Simulation summary

compound, system, functional, remark, result
wurtzite GaN with Ca on 12.5% of the cation sites and compensating vacancies on 4.17% of the N sites, "stress-free, one quasi-random Ga42Ca6N46 cell, single domain", hybrid DFT (HSE06), not checked against measurements, stiffness tensor element c11 257 GPa; stiffness tensor element c12 104 GPa; stiffness tensor element c13 93 GPa; stiffness tensor element c33 269 GPa; stiffness tensor element c44 72 GPa
polar orthorhombic (Pca21) Hf₀.₅Zr₀.₅O₂ with Y on 3.12% of the cation sites and Ta on 3.12% of the cation sites, "stress-free, one quasi-random Hf15Zr15YTaO64 cell, single domain, axis 1 the long one and 3 along the polarization as counted from fluorite", DFT (r2SCAN), not checked against measurements, stiffness tensor element c11 357 GPa; stiffness tensor element c22 398 GPa; stiffness tensor element c33 388 GPa; stiffness tensor element c23 128 GPa; stiffness tensor element c13 103 GPa; stiffness tensor element c12 137 GPa
wurtzite AlN with 12.5% Mg and 12.5% Sn on the cation sublattice, "stress-free, one quasi-random Al36Mg6Sn6N48 cell, single domain", r2SCAN+rVV10, not checked against measurements, stiffness tensor element c11 349 GPa; stiffness tensor element c12 130 GPa; stiffness tensor element c13 103 GPa; stiffness tensor element c33 317 GPa; stiffness tensor element c44 102 GPa
wurtzite AlN doped with 8.33% Y on the cation sites, "(0001) film at -1% biaxial strain, one quasi-random Al44Y4N48 cell, single domain", DFT (PBEsol), not checked against measurements, stiffness tensor element c11 346 GPa; stiffness tensor element c12 149 GPa; stiffness tensor element c13 118 GPa; stiffness tensor element c33 324 GPa; stiffness tensor element c44 95 GPa
wurtzite Zn₀.₆₇Mg₀.₃₃O doped with 16.7% Be on the cation sites, "stress-free, one quasi-random Zn24Mg16Be8O48 cell, single domain", DFT (LDA), not checked against measurements, stiffness tensor element c11 230 GPa; stiffness tensor element c12 127 GPa; stiffness tensor element c13 116 GPa; stiffness tensor element c33 220 GPa; stiffness tensor element c44 51 GPa
wurtzite AlN with B on 4.17% of the cation sites, "(0001) film at +1% biaxial strain, one quasi-random Al46B2N48 cell, single domain", DFT (r2SCAN), not checked against measurements, stiffness tensor element c11 393 GPa; stiffness tensor element c12 124 GPa; stiffness tensor element c13 106 GPa; stiffness tensor element c33 363 GPa; stiffness tensor element c44 129 GPa
wurtzite Al₀.₇₅Sc₀.₂₅N with 8.33% Zn and 8.33% Ti on the cation sublattice, "stress-free, one quasi-random Al28Sc12Ti4Zn4N48 cell, single domain", DFT (PBEsol), not checked against measurements, stiffness tensor element c11 291 GPa; stiffness tensor element c12 146 GPa; stiffness tensor element c13 131 GPa; stiffness tensor element c33 193 GPa; stiffness tensor element c44 90 GPa
polar orthorhombic (Pca21) ZrO₂ with La on 6.25% of the cation sites and compensating vacancies on 1.56% of the O sites, "(111) film at +1% biaxial strain, one quasi-random Zr30La2O63 cell, single domain, axis 1 the long one and 3 along the polarization as counted from fluorite", DFT (LDA), not checked against measurements, stiffness tensor element c11 344 GPa; stiffness tensor element c22 357 GPa; stiffness tensor element c33 353 GPa; stiffness tensor element c23 123 GPa; stiffness tensor element c13 113 GPa; stiffness tensor element c12 138 GPa
polar orthorhombic (Pca21) HfO₂ with Fe on 12.5% of the cation sites and compensating vacancies on 3.12% of the O sites, "stress-free, one quasi-random Hf28Fe4O62 cell, single domain, axis 1 the long one and 3 along the polarization as counted from fluorite", hybrid DFT (HSE06), not checked against measurements, stiffness tensor element c11 299 GPa; stiffness tensor element c22 373 GPa; stiffness tensor element c33 371 GPa; stiffness tensor element c23 121 GPa; stiffness tensor element c13 76 GPa; stiffness tensor element c12 113 GPa
wurtzite GaN with La on 16.7% of the cation sites, "stress-free, one quasi-random Ga40La8N48 cell, single domain", DFT (PBEsol), not checked against measurements, stiffness tensor element c11 248 GPa; stiffness tensor element c12 121 GPa; stiffness tensor element c13 100 GPa; stiffness tensor element c33 269 GPa; stiffness tensor element c44 62 GPa
polar orthorhombic (Pca21) HfO₂ with Ba on 3.12% of the cation sites and compensating vacancies on 1.56% of the O sites, "(001) film at 0% biaxial strain, one quasi-random Hf31BaO63 cell, single domain, axis 1 the long one and 3 along the polarization as counted from fluorite", r2SCAN+rVV10, not checked against measurements, stiffness tensor element c11 387 GPa; stiffness tensor element c22 379 GPa; stiffness tensor element c33 381 GPa; stiffness tensor element c23 123 GPa; stiffness tensor element c13 112 GPa; stiffness tensor element c12 144 GPa
Pca2₁ HfO₂ with 6.25% Ce on the cation sites, "(001) film at +3% biaxial strain, one quasi-random Hf30Ce2O64 cell, single domain, axis 1 the long one and 3 along the polarization as counted from fluorite", DFT (r2SCAN), not checked against measurements, stiffness tensor element c11 4 GPa; stiffness tensor element c22 327 GPa; stiffness tensor element c33 318 GPa; stiffness tensor element c23 82 GPa; stiffness tensor element c13 -19 GPa; stiffness tensor element c12 -29 GPa
"wurtzite AlN doped with 41.7% Sc on the cation sites, with the dopants aligned in continuous columns along the c axis", "stress-free, Al28Sc20N48 cell, single domain", DFT (PBEsol), -, stiffness tensor element c11 287 GPa; stiffness tensor element c12 156 GPa; stiffness tensor element c13 135 GPa; stiffness tensor element c33 154 GPa; stiffness tensor element c44 102 GPa
wurtzite Al₀.₆₇Sc₀.₃₃N doped with 8.33% B on the cation sites, "(0001) film at +3% biaxial strain, one quasi-random Al28Sc16B4N48 cell, single domain", DFT (r2SCAN), not checked against measurements, stiffness tensor element c11 276 GPa; stiffness tensor element c12 125 GPa; stiffness tensor element c13 119 GPa; stiffness tensor element c33 147 GPa; stiffness tensor element c44 118 GPa
wurtzite GaN with Sc on 16.7% of the cation sites, "stress-free, one quasi-random Ga40Sc8N48 cell, single domain", DFT (r2SCAN), not checked against measurements, stiffness tensor element c11 316 GPa; stiffness tensor element c12 136 GPa; stiffness tensor element c13 112 GPa; stiffness tensor element c33 309 GPa; stiffness tensor element c44 85 GPa
"wz-AlN with Hf and compensating vacancies on 18.8% and 6.25% of the cation lattice sites, respectively", "stress-free, one quasi-random Al36Hf9N48 cell, single domain", hybrid DFT (HSE06), not checked against measurements, stiffness tensor element c11 310 GPa; stiffness tensor element c12 132 GPa; stiffness tensor element c13 109 GPa; stiffness tensor element c33 223 GPa; stiffness tensor element c44 96 GPa
charge-compensated La/Si co-doped polar orthorhombic HfO₂ (Pca2_1) with La on 6.25% and Si on 3.12% of cation sites and vacancies on 1.56% of O sites, "stress-free, one quasi-random Hf29La2SiO63 cell, single domain, axis 1 the long one and 3 along the polarization as counted from fluorite", hybrid DFT (HSE06), not checked against measurements; a more distorted form of the stress-free polar phase is lower, stiffness tensor element c11 302 GPa; stiffness tensor element c22 379 GPa; stiffness tensor element c33 382 GPa; stiffness tensor element c23 130 GPa; stiffness tensor element c13 102 GPa; stiffness tensor element c12 122 GPa
wurtzite AlN with 16.7% Zn and 16.7% Si on the cation sublattice, "(0001) film at +1% biaxial strain, one quasi-random Al32Zn8Si8N48 cell, single domain", DFT (PBEsol), not checked against measurements, stiffness tensor element c11 343 GPa; stiffness tensor element c12 119 GPa; stiffness tensor element c13 103 GPa; stiffness tensor element c33 337 GPa; stiffness tensor element c44 103 GPa
polar orthorhombic (Pca21) HfO2 with Y on 6.25% of the cation sites and compensating vacancies on 1.56% of the O sites, "(001) film at -1% biaxial strain, one quasi-random Hf30Y2O63 cell, single domain, axis 1 the long one and 3 along the polarization as counted from fluorite", r2SCAN+rVV10, not checked against measurements, stiffness tensor element c11 424 GPa; stiffness tensor element c22 404 GPa; stiffness tensor element c33 410 GPa; stiffness tensor element c23 140 GPa; stiffness tensor element c13 133 GPa; stiffness tensor element c12 178 GPa
polar orthorhombic (Pca21) ZrO₂ with Y on 12.5% of the cation sites and compensating vacancies on 3.12% of the O sites, "(001) film at +2% biaxial strain, one quasi-random Zr28Y4O62 cell, single domain, axis 1 the long one and 3 along the polarization as counted from fluorite", DFT (PBEsol), not checked against measurements; a more distorted form of the stress-free polar phase is lower, stiffness tensor element c11 262 GPa; stiffness tensor element c22 319 GPa; stiffness tensor element c33 324 GPa; stiffness tensor element c23 109 GPa; stiffness tensor element c13 88 GPa; stiffness tensor element c12 87 GPa
wurtzite ZnO with 16.7% Li and 16.7% Y on the cation sublattice, "stress-free, one quasi-random Zn32Li8Y8O48 cell, single domain", DFT (LDA), not checked against measurements, stiffness tensor element c11 153 GPa; stiffness tensor element c12 105 GPa; stiffness tensor element c13 93 GPa; stiffness tensor element c33 166 GPa; stiffness tensor element c44 37 GPa
wurtzite AlN with 8.33% Ca and 8.33% Zr on the cation sublattice, "(0001) film at 0% biaxial strain, one quasi-random Al40Ca4Zr4N48 cell, single domain", r2SCAN+rVV10, not checked against measurements, stiffness tensor element c11 327 GPa; stiffness tensor element c12 139 GPa; stiffness tensor element c13 117 GPa; stiffness tensor element c33 288 GPa; stiffness tensor element c44 99 GPa
"o-HfO₂ (Pca2₁, polar) with 6.25% of O sites vacant and uncompensated", "stress-free, Hf32O60 cell, single domain, axis 1 the long one and 3 along the polarization as counted from fluorite", r2SCAN+rVV10, not checked against measurements, stiffness tensor element c11 395 GPa; stiffness tensor element c22 384 GPa; stiffness tensor element c33 334 GPa; stiffness tensor element c23 115 GPa; stiffness tensor element c13 109 GPa; stiffness tensor element c12 149 GPa
wurtzite Al₀.₆₇Sc₀.₃₃N doped with 8.33% Lu on the cation sites, "stress-free, one quasi-random Al28Sc16Lu4N48 cell, single domain", DFT (LDA), not checked against measurements, stiffness tensor element c11 287 GPa; stiffness tensor element c12 160 GPa; stiffness tensor element c13 143 GPa; stiffness tensor element c33 167 GPa; stiffness tensor element c44 101 GPa